First-principles data

Within HSE06, PuPdBaSe3 in Cmcm is found to have a computed band gap of 0.00 eV.
CuRu2La2 in C2/c was studied in r²SCAN, where its computed band gap equals 0.00 eV.
inverse spinel SnMg2O4 in Imma was studied in HSE06, where its computed band gap equals 4.48 eV.
TiMn2Sr3O9 in P-3m1 was studied in HSE06, where its computed band gap equals 2.76 eV.